When a neutral vacant Se site (next to 1 Au and 3 Ni) in cubic AuNi5Se8 (F-43m) (28-atom cell) is calculated with PBEsol+DMFT, the largest paramagnetic-state d-shell local moment at long times is 0.177 μB and the largest equal-time local magnetic moment of any d shell is 1.099 μB. We ran HSE06 hybrid DFT on Sn substituting for Bi (3-fold site) in CaBi2TiO6 (R3) (1 in 6) and found that its energy of substitution is 0.61 eV. When an As substitutional on Si in B20 iron monosilicide (1 in 16) is calculated with GGA-PBEsol, the net spin magnetisation per cell is 1 μB and the maximum local spin moment is 0.095 μB. When the (010) surface of IrN2 (P21/c) (4.9 Å film) is calculated with GGA-PBEsol, the E_surf is 1.05 J m-2. We ran PET-OMat-S (machine-learned potential) on a Nb substitutional on Sc in tetragonal MgSc2Si2 (P4/mbm) (1 in 12) and found that its energy of substitution is 0.84 eV. We ran r²SCAN+D3(BJ)-ATM+SOC on a Ge substitutional on Ga in rhombohedral ZnGaAsS (R3m) (1 in 13) (remark: doubtful: it includes the strain energy of another functional's geometry) and found that its energy of substitution is 1.96 eV. When monoclinic Ti4Mo3 (Cm) is calculated with PET-MAD-S 1.6 (machine-learned potential), the Hill-averaged shear modulus GH is 48.45 GPa, the isotropic Young's modulus in the Voigt–Reuss–Hill (VRH) scheme is 130.8 GPa, the isotropic Poisson ratio (VRH) is 0.350, the longitudinal acoustic velocity (polycrystalline average) is 5.514 km s⁻¹, the transverse elastic wave velocity in the polycrystal is 2.647 km s⁻¹ and the elastic-constant Debye temperature TD is 348.4 K. When the trigonal In2AlN3(10-10) surface (P-3m1) (13.6 Å film) is calculated with HISS, the calculated band gap Eg is 0.00 eV. We ran GGA-PBEsol on tetragonal Ta5VPt2 (P-4m2) and found that its net spin moment is 0.06 Bohr magnetons per atom. When CrNi2 (I4/mmm) is calculated with DFT-LDA, the density of states within about 0.2 eV of the Fermi energy is 1.058 states/eV per atom and the mean Fermi speed is 3.097 10⁵ m/s. We ran r2SCAN meta-GGA on orthorhombic VZn3Pt5 (Imm2) (remark: doubtful: the cells may be in different spin or electronic states, so their differences needn't come from the stated change) and found that its unit-cell edge length a is 3.658 Å, its unit-cell edge length b is 8.423 Å and its length of lattice vector c is 8.471 Å. We ran r2SCAN meta-GGA on the (100) surface of LaRhNP (P4/nmm) (5.8 Å film) and found that its WF is 2.95 eV. When orthorhombic Fe5Co6Si (Immm) is calculated with GGA-PBEsol, the net spin moment is 1.88 Bohr magnetons per atom. When monoclinic WSi7GeC7 (Cm) (far pair) is calculated with HSE06 hybrid DFT, the density of states within about 0.4 eV of the Fermi energy is 0.144 states/eV per atom. We ran r²SCANh on monoclinic SrTiF5 (C2/c) and found that its calculated maximum gap around the Fermi energy is 4.348 eV, its calculated E_LUMO − E_HOMO is 2.529 eV and its maximum local spin moment is 0.765 μB. When the (001) surface of PdCu2 (I4/mmm) (13.4 Å film) is calculated with GGA-PBEsol, the calculated band gap Eg is 0.00 eV. We ran SevenNet-l3i5 (machine-learned potential) on a neutral vacant Zn site (site 2 of 3) in rhombohedral Be3CdZn3S7 (R3m) (42-atom cell, from the pure elements) and found that its defect formation enthalpy ΔHf is 3.95 eV. When cubic Cs2AgRhF6 (Fm-3m) is calculated with r2SCAN meta-GGA (remark: doubtful), the harmonic average of the effective mass of holes over crystal directions is 6.966 m₀. We ran r2SCAN meta-GGA on the hexagonal Sc2Co3Ga(10-10) surface (P6_3/mmc) (4.3 Å film) and found that its E_surf is 1.78 J m-2. When the rhombohedral Sc3HfPd4(11-20) surface (R-3m) (9.3 Å film) is calculated with r2SCAN meta-GGA, the ⟨dNN⟩ is 2.708 Å, the slab thickness between the outermost nuclei is 7.180 Å and the closest atom–atom distance is 2.674 Å. We ran r2SCAN meta-GGA on tetragonal YFeSi (P4/nmm) and found that its formation energy from the elements is -0.52 eV atom⁻¹. When neutral Ga on the Te site (site 2 of 3) in monoclinic ordered Ga2Se1.5Te1.5 (Cm) (30-atom cell, from the pure elements) is calculated with DFT-LDA (remark: doubtful: it includes the strain energy of another functional's geometry), the defect formation enthalpy ΔHf is 1.69 eV. When FePd5Au2 (I4/mmm) is calculated with r2SCAN meta-GGA, the density of states within about 0.4 eV of the Fermi energy is 0.898 states/eV per atom and the maximum local spin moment is 3.656 μB. We ran r2SCAN meta-GGA on a Cd substitutional on Ag (next to 8 Ag, 2 Al and 2 In) in tetragonal ordered Ag3In0.5Al0.5 (P4/mmm) (1 in 24) and found that its energy of substitution is 0.04 eV.